According to B3PW91, tetragonal tungsten(VI) oxide (P4/ncc, No. 130) has a computed energy band gap of 2.37 eV. In experiments on WO3 (phase not stated), the band gap is 2.8 eV (indirect, approximate).
According to DFT (PBEsol), W2VMo (F-43m, No. 216) has an E_form of -0.10 eV atom⁻¹.